Computed values

According to GGA-PBEsol, TiSiC2 (space group P6_3mc) has an effective mass of electrons of 0.36 m₀.
According to r²SCAN+rVV10, tungsten oxytetrabromide (space group I4) has a volume of 26 Å³/atom.
At the WC level, Lu2Pt3Pd3 (space group Pmmm) (remark: doubtful: it includes the strain energy of another functional's geometry) shows a formation energy of -1.0 eV/atom.
According to rVV10, NiTa2Br12 (space group P-1) has a min. optical phonon freq. at Γ (imag. as negative) of 37.10 cm-1.
At the WC level, Rb3K2LiSb2 (space group R-3m) shows a computed energy band gap of 0.6 eV.
At the HSE level, cubic SrTiO3 (space group Pm-3m) shows a computed energy band gap of 3.4 eV. Experimentally, it has a band gap of 3.2 eV (bulk).
According to MACE-MPA-0 (machine-learned potential), Pb4Bi2O (space group I4/mmm) (remark: without LO-TO splitting) has a top zone-centre optical mode of 82 cm-1.
At the r²SCAN level, Ca3YTe4 (space group Cmmm) shows an electronic density of states near the Fermi level (within about 0.2 eV) of 0.294 states/eV per atom, a Voigt–Reuss–Hill shear modulus of 28.63 GPa, a Hill Young's modulus E_H of 71.04 GPa, a Poisson's ratio from the Hill-averaged bulk and shear moduli of 0.241, a longitudinal sound speed in the polycrystalline material of 4.200 km s⁻¹ and a polycrystalline transverse sound velocity of 2.454 km s⁻¹.
At the LDA level, Mg4La4BiAs3O2 (space group Amm2) (remark: doubtful: it includes the strain energy of another functional's geometry) shows a formation energy of -1.5 eV/atom.
According to EAM (force field), Ti4Mo (space group R-3m) has a stiffness matrix element C44 of 40.45 GPa, a Poisson's ratio from the Hill-averaged bulk and shear moduli of 0.333, a longitudinal sound speed in the polycrystalline material of 5.856 km s⁻¹, a polycrystalline transverse sound velocity of 2.932 km s⁻¹ and a Θ_D (elastic) of 378.5 K. When Ti0.8Mo0.2 (alloy, bcc (β), Im-3m) is measured, the Debye temperature is 305 K (calorimetric, low-temperature specific heat).
According to r²SCAN, Au8Ba2Bi3Sb (space group Pm) has an electronic density of states near the Fermi level (within about 0.4 eV) of 0.260 states/eV per atom.
At the GGA-PBEsol level, Sn2Zn2SeTe3 (space group I4/mmm) shows a formation energy of -0.2 eV/atom.